First-principles data

With r2SCAN meta-GGA, we obtain for C15 Co₂Lu a states at the Fermi level per eV per atom of its element (Lu 5d) of 0.31, a states at the Fermi level per eV per atom of its element (Lu 4f) of 0.007 and a states at the Fermi level per eV per atom of its element (Co 3d) of 1.36.

Calculations on RuSi₂ [Cmce, #64] with r2SCAN meta-GGA yield an energy above hull of 0.0 meV/atom, a cohesive energy of 5.78 eV/atom and a density of 6.25 g/cm³.

With r2SCAN meta-GGA, we obtain for GaRuMnV [P4mm, #99] a mean spins with what they induce (V) of 1.15 μB and a mean spins with what they induce (Mn) of 3.22 μB.

Calculations on Pa₂CaF₁₁ [Ibam, #72] with r2SCAN meta-GGA yield a site moments (Pa) of 0.40 μB.